wurtzite zinc(II) oxide in No. 186, under 8 GPa by DFT (PBEsol) → relative volume change -4.793 %
h-tungsten(VI) oxide in No. 191, under 10 GPa by DFT (PBEsol) → relative volume change -4.875 %
AuTlAsCl in No. 156, under 2 GPa by rev-vdW-DF2 → relative volume change -7.729 %
GeSc2Se2Te2 in I-4m2, at 1 GPa by DFT (PBEsol) → relative volume change -1.632 %
Pt$_{2}$NiCuAl$_{5}$ in No. 156, under 3 GPa by DFT (PBEsol) → relative volume change -2.178 %
BaScIr$_{6}$Si$_{4}$ in No. 191, under 6 GPa by DFT (PBEsol) → relative volume change -2.742 %
CaAl$_{2}$SnO$_{6}$ in No. 155, under 15 GPa by DFT (r2SCAN) → relative volume change -6.711 %
RuCoSi$_{4}$ in No. 166, under 4.5 GPa by DFT (PBEsol) → relative volume change -2.264 %